{"formula": "Cu(100), with half a layer of Cl in fourfold hollows (c(2×2))", "case": "H2 adsorbed, 1.01 nm² cell, gas at 10 Pa", "xc": "transition-state theory on optB88-vdW//r2SCAN+rVV10", "remark": "not checked against measurements", "log10 of the equilibrium fractional coverage of the molecular (non-dissociated) precursor state at 250 °C, ignoring its reactions": -6.5}
{"formula": "Hf0.5Zr0.5O2 in the polar orthorhombic Pca2_1 structure doped with Ge at 6.25% of cation sites and containing uncompensated O vacancies at 1.56% of O sites", "case": "stress-free, one quasi-random Hf15Zr15Ge2O63 cell, single domain, axis 1 the long one and 3 along the polarization as counted from fluorite", "xc": "PBEsol", "remark": "not checked against measurements", "C11 [GPa]": 335, "C22 [GPa]": 355, "C33 [GPa]": 350, "C23 [GPa]": 119, "C13 [GPa]": 102, "C12 [GPa]": 128}
{"formula": "bilayer HfS2 (antiparallel, AbC AcB stacking)", "case": "at +4% biaxial strain, sites lettered from the bottom, anions in capitals", "xc": "HSE06 on r2SCAN+rVV10 geometries", "remark": "not checked against measurements", "site-averaged interlayer electrostatic potential difference φ_upper − φ_lower [mV]": -12.7}
{"formula": "glassy InGaZnO4", "case": "O atom (bonded to 1 In, 1 Ga and 1 Zn; 3.93 Å from the defect) at an O vacancy holding one H (charge +1; as H on metal; the missing O was bonded to 3 In and 1 Zn; nearest metals Zn at 1.8 Å, In at 2.1 Å, In at 2.4 Å, In at 2.5 Å and Ga at 3.6 Å)", "xc": "HSE06 on r2SCAN geometries", "remark": "such values missed their lab check; a learned potential made the glass", "¹⁷O quadrupole coupling constant (C_Q) [MHz]": 4.71}
{"formula": "Si", "case": "Al_Si-O_i complex, charge 0, spin 1/2, about Cs symmetry, nucleus: Si with 4 Si at 2.35 to 2.36 Å, 3.64 Å from the atom with the most spin", "xc": "DD-PBE0 on HSE06 geometries", "remark": "this charge is never the stable one; probably depends on the cell's size; sensitive to the k-mesh", "Voronoi atomic spin population ρ [electrons]": 0.043}
{"formula": "MeSO3H adsorbed on bare θ-TaN(0001), ending in Ta", "case": "coverage 1.12 per nm², reacted: split into CH3 (on Ta), S (on Ta), 2 × O (on Ta) and OH (on Ta), 1 S-C and 3 S-O bonds opened", "xc": "r2SCAN+rVV10", "remark": "this method missed its lab check; the surface is metastable, as it has a lower form; other products may be lower", "reactive chemisorption energy, gas-phase reference (negative = exothermic) [eV]": -16.46}
{"formula": "gaseous bis(cyclopentadienyl)dimethylzirconium (ZrCp2Me2)", "case": "C atom (bonded to 3 H and Zr; one of 2 alike), isolated molecule", "xc": "r2SCAN on r2SCAN+rVV10 geometries", "Bader charge on C in the ground state [e]": -0.46, "final-state partial charge on C from Bader analysis, including the charge of the core hole [e]": -1.20}
{"formula": "an isolated pair of neutral Co and Sr atoms", "case": "lowest electronic state found, relative to the separate atoms", "xc": "scalar-relativistic ωB97M-V", "remark": "not checked against measurements", "pair interaction energy at an interatomic distance of 1.2 Å [eV]": 38.71, "pair interaction energy at an interatomic distance of 1.3 Å [eV]": 23.68, "pair interaction energy at an interatomic distance of 1.4 Å [eV]": 14.43, "pair interaction energy at an interatomic distance of 1.5 Å [eV]": 8.857, "pair interaction energy at an interatomic distance of 1.6 Å [eV]": 5.634, "pair interaction energy at an interatomic distance of 1.8 Å [eV]": 2.639}